First-principles data

| Compound | Symmetry | System | Theory | Surface energy σ [J/m2] |
|---|---|---|---|---|
| KCuSnTe<sub>2</sub> | No. 62 | (101) facet | r2SCAN+rVV10 | 0.24 |